Computed values

| crystal | space group | case | theory | remark | formation enthalpy [eV] |
|---|---|---|---|---|---|
| Zr2Hf2C3N | R-3m, rhombohedral | neutral carbon monovacancy (V_{C}) (next to 3 Hf and 3 Zr), 32-atom cell, chemical potentials of the pure elements | MS2 | doubtful: it includes the strain energy of another functional's geometry | 1.95 |
| Al4SnO8 | C2/m | neutral O vacancy (next to 4 Al), 39-atom cell, from the pure elements | PBE+D3 | doubtful: it includes the strain energy of another functional's geometry | 6.68 |
| intermetallic Mg2AgZn | Fm-3m, cubic | neutral antisite magnesium on the zinc sublattice (Mg_{Zn}), 32-atom cell, chemical potentials of the pure elements | PET-MAD-S 1.6 (machine-learned potential) | - | 0.23 |
| SnGeSi2O8 | C2/m | neutral O vacancy (next to 1 Ge, 1 Si and 1 Sn), 36-atom cell, from the pure elements | r2SCAN | doubtful: it includes the strain energy of another functional's geometry | 4.35 |
| C15 Laves phase BaPd2 | Fd-3m | neutral Pd vacancy, 24-atom cell, Pd-rich | PBEsol | - | 1.61 |
| intermetallic W3Ag | P2/m, monoclinic | neutral silver monovacancy (V_{Ag}), supercell of 24 atoms, under silver-rich conditions | PBEsol | doubtful: it includes the strain energy of another functional's geometry | 1.65 |
| intermetallic TaFe2 | Fd-3m, cubic | neutral antisite iron on the tantalum sublattice (Fe_{Ta}), supercell of 24 atoms, under iron-rich conditions | PET-OMat-S (machine-learned potential) | - | 0.09 |
| hafnium tantalum niobium nitride HfTa2Nb3N6 | Pm, monoclinic | neutral niobium monovacancy (V_{Nb}) (site 1 of 3), 24-atom cell, chemical potentials of the pure elements | SevenNet-0 (machine-learned potential) | - | 0.59 |
| ordered Sn0.25Si0.75O2 | C2/m, monoclinic | neutral silicon monovacancy (V_{Si}) (site 2 of 2), 48-atom cell, chemical potentials of the pure elements | vdW-DF-cx | doubtful: it includes the strain energy of another functional's geometry | 13.46 |
| trigonal BaSi2 | - | neutral silicon monovacancy (V_{Si}), supercell of 54 atoms, under silicon-rich conditions | r2SCAN | - | 0.98 |
| scandium indium aluminum oxide ScInAl2O6 | R3, rhombohedral | neutral indium monovacancy (V_{In}), 40-atom cell, chemical potentials of the pure elements | MACE-MPA-0 (machine-learned potential) | - | 7.24 |
| GeBi3SbSe7 | P3m1 | neutral Sb interstitial, 36-atom cell, from the pure elements | r²SCAN+rVV10 | - | 2.81 |